DFT results

compound & symmetry & case & theory & result \\
\hline
HZnOF & Pnma, No. 62 & +3% shear strain between [100] and [010] & r2SCAN & wavenumber of the lowest-lying optical phonon at the Brillouin zone centre (negative if imaginary) 70.47 cm⁻¹ \\
AgCu₂VSe₄ (silver copper vanadium selenide) & P4̄2m, No. 111 & - & PET-MAD-S 1.6 (machine-learned potential) & wavenumber of the lowest-lying optical phonon at the Brillouin zone centre (negative if imaginary) 43.90 cm⁻¹; average lattice thermal conductivity at 300 K 1.739 W/m-K; κph(300 K) perpendicular to the c axis 1.993 W/m-K; phonon thermal conductivity along the c-axis at 300 K 1.230 W/m-K; isotropic average of the lattice thermal conductivity tensor at 300 K in the absence of isotopic disorder 1.749 W/m-K \\
Zr-Nb-Mo compound ZrNbMo₄ & P3̄m1, No. 164 & on the lattice of WNbMo4 & r2SCAN & wavenumber of the lowest-lying optical phonon at the Brillouin zone centre (negative if imaginary) 179.0 cm⁻¹ \\
alpha-FeSi₂ & - & -1% uniaxial strain along [001] & HSEsol & wavenumber of the lowest-lying optical phonon at the Brillouin zone centre (negative if imaginary) 237.0 cm⁻¹ \\
Ca₂ZrSnN₄ (calcium zirconium tin nitride) & P2/m, No. 10 & at 4 GPa & PBEsol & wavenumber of the lowest-lying optical phonon at the Brillouin zone centre (negative if imaginary) 104.6 cm⁻¹ \\
fct FePt & - & at 6 GPa & r2SCAN & wavenumber of the lowest-lying optical phonon at the Brillouin zone centre (negative if imaginary) 172.0 cm⁻¹ \\
HfSiC₂ & Pmc2₁, No. 26 & - & PBEsol & wavenumber of the lowest-lying optical phonon at the Brillouin zone centre (negative if imaginary) 74.22 cm⁻¹ \\
ordered PbS₀.₂₅Se₀.₅Te₀.₂₅ & P4/mmm, No. 123 & +1% biaxial strain in the (001) plane, other dimensions held & PBEsol & wavenumber of the lowest-lying optical phonon at the Brillouin zone centre (negative if imaginary) -60.06 cm⁻¹ \\